Simulation summary

Ni3Zn22 (C2/m) by r2SCAN → maximum ρλ over the transport axes 17.4 ×10⁻¹⁶ Ω m²
Cu2LaSi (No. 194) by r2SCAN → maximum ρλ over the transport axes 21.0 ×10⁻¹⁶ Ω m², spin polarisation of the current -10 %